Calculated properties

Task: estimate the GGA-PBEsol result for BaPb2O3 [No. 74] (remark: without LO-TO splitting).
Answer: highest phonon wavenumber at q = 0 (without LO–TO splitting) 519 cm^-1